DFT results

crystal & symmetry & system & experiment & method & result \\
\hline
SrO4 & C2/c & - & - & DFT-HSE06 & elastic Debye temperature 324.5 K \\
AgGaSeTe & Cc, monoclinic & - & - & DFT-PBEsol & elastic Debye temperature 196.8 K \\
NaAgTl2S2Se2 & C2, monoclinic & - & - & DFT-PBEsol & elastic Debye temperature 145.3 K \\
Ru2GeAl & P4/mmm & - & - & DFT-PBEsol & elastic Debye temperature 457.0 K \\
AgMg4Zn & Cmmm, orthorhombic & - & - & MACE-MPA-0 (machine-learned potential) & elastic Debye temperature 257.0 K \\
BaCdOSe & P6_3mc, hexagonal & - & - & DFT (LDA) & elastic Debye temperature 224.9 K \\
SnPbGe2 & Pmc2_1, orthorhombic & - & - & DFT-PBEsol & elastic Debye temperature 208.4 K \\
Lu2Pt2Al & Immm & - & - & DFT-PBEsol & elastic Debye temperature 235.9 K \\
SnP & I4mm & - & - & DFT-r2SCAN & elastic Debye temperature 323.6 K \\
ordered AlAs0.2Sb0.8 & Imm2, orthorhombic & - & - & PET-OMAD-S+D3(BJ) (machine-learned potential) & elastic Debye temperature 289.0 K \\
HfRh2Cu & P4/mmm, tetragonal & - & - & DFT-HSE06 & elastic Debye temperature 366.4 K \\
Sc2O2Se & P-3m1, trigonal & - & - & DFT-r2SCAN & elastic Debye temperature 552.3 K \\
hcp Ru & - & - & Debye temperature 600 K (0 K) & DFT-PBEsol & elastic Debye temperature 575.2 K \\
HfFeIrZn & F-43m, cubic & - & - & DFT (LDA) & elastic Debye temperature 314.0 K \\
Sc2Ru3Sn & Cmmm, orthorhombic & - & - & DFT-HSE06 & elastic Debye temperature 414.7 K \\
CGe3Si & Imm2, orthorhombic & - & - & PET-OMAD-S (machine-learned potential) & elastic Debye temperature 433.0 K \\
Li6SbAs & P4/nmm & 2 + 2 superlattice & - & DFT-PBEsol & elastic Debye temperature 403.1 K \\
TiNiAl2 & Cmcm, orthorhombic & - & - & DFT-r2SCAN & elastic Debye temperature 552.5 K \\
Na2Ag2Al & Immm & - & - & DFT-HSE06 & elastic Debye temperature 190.9 K \\
Sr2PtI & P21/m & - & - & DFT-PBEsol & elastic Debye temperature 170.7 K \\
Cd4BeSe2Te3 & Imm2, orthorhombic & - & - & DFT-PBEsol & elastic Debye temperature 189.3 K; hole mass (harmonic mean over directions) 0.191 m_e \\
ZrCu2Ga & Fm-3m, cubic & - & - & DFT-PBEsol & elastic Debye temperature 307.4 K \\
CsLiO2Cl & Cm, monoclinic & - & - & DFT-HSE06 & elastic Debye temperature 157.0 K \\
LiAlSe2 & R-3m & - & - & BEEF-vdW & elastic Debye temperature 364.2 K \\
ScIn2AlN4 & R-3m & - & - & DFT-PBEsol & elastic Debye temperature 620.9 K \\
VW3N4 & Amm2 & - & - & DFT-PBEsol & elastic Debye temperature 611.0 K \\
RbKSe & Pnma, orthorhombic & - & - & MACE-MPA-0 (machine-learned potential) & elastic Debye temperature 162.8 K \\
Rh2PtGa & P4/mmm, tetragonal & - & - & DFT-PBEsol & elastic Debye temperature 346.8 K \\
Cs2GeCl2Br2 & I4/mmm & - & - & DFT-PBEsol & elastic Debye temperature 148.4 K \\
SrV2PdS8 & P-3, trigonal & - & - & LDA+U & elastic Debye temperature 287.1 K \\
Ag2PbCl4 & C2/m, monoclinic & - & - & GFN1-xTB (tight binding) & elastic Debye temperature 138.7 K \\
PbAl2S4 & I422, tetragonal & - & - & DFT-PBEsol & elastic Debye temperature 287.2 K \\